Computed values

bare SnO2 rutile (110) surface, surface Sn atom (bonded to 5 O, and to Cl of the adsorbate; 1.3 Å below the adsorbate-free surface's top heavy atom) beside reacted SiMe3Cl (split into C3H9Si (on O) and Cl (on Sn)), coverage 0.78 × 10¹⁴ cm⁻²
functional: r2SCAN ΔSCF on r2SCAN+rVV10 geometries
remark: its lab check passed, but had no case like this; other products may be lower; less sure, as electrons probably drifted into a level that the hole pulls down
XPS chemical shift of Sn 3d5/2 from the substrate component: 0.22 eV
final-state relaxation term in BE(Sn 3d5/2) − BE(substrate Sn 3d5/2): 0.08 eV